Simulation summary

We ran r2SCAN on an As-on-Ge substitution (4-fold site) in orthorhombic Ca$_2$Cu$_4$PtGe$_3$ in C222, no. 21 (on 1 of 9 sublattice sites) and found that its electronic density of states near the Fermi level (within about 0.4 eV) is 0.368 states/eV per atom.
We ran LDA on a Co-on-Ti substitution in B11 TiAu in P4/nmm, no. 129 (on 1 of 16 sublattice sites) and found that its electronic density of states near the Fermi level (within about 0.4 eV) is 0.746 states/eV per atom.
We ran HSE06+D3(BJ) on a neutral missing S atom (next to 1 Nb and 2 Sn) in monoclinic SnHfNb$_2$S$_8$ in P2/m, no. 10 (supercell size: 24 atoms) and found that its electronic density of states near the Fermi level (within about 0.4 eV) is 0.282 states/eV per atom.
When orthorhombic Nb$_4$SiC$_2$ in Cmcm, no. 63 is calculated with PBEsol, the electronic density of states near the Fermi level (within about 0.4 eV) is 0.407 states/eV per atom.
When a Hf-on-Ta substitution (site 3 of 3) in tetragonal Ta$_5$Ru$_3$ in P4/mmm, no. 123 (on 1 of 20 sublattice sites) is calculated with PBEsol, the electronic density of states near the Fermi level (within about 0.4 eV) is 0.915 states/eV per atom.
When a Ge-on-As substitution (5-fold site) in orthorhombic Ba$_2$Ag$_4$SbAs$_3$ in C222, no. 21 (on 1 of 9 sublattice sites) is calculated with HSE12s, the electronic density of states near the Fermi level (within about 0.4 eV) is 0.285 states/eV per atom.
We ran r²SCAN+SOC on orthorhombic Ti$_2$Si$_3$ in Fmmm, no. 69 and found that its electronic density of states near the Fermi level (within about 0.4 eV) is 0.330 states/eV per atom.
We ran HSE06 on In substituting for Mg in BaMgAl3 in I-4m2 (1 in 9) and found that its electronic density of states near the Fermi level (within about 0.4 eV) is 0.275 states/eV per atom.